{"formula": "LaMoB4", "sg": "Pbam, #55", "xc": "r²SCAN", "distance to the convex hull [meV per atom]": 43, "cohesion energy [eV/atom]": 6.24, "density ρ [g/cm^3]": 6.64}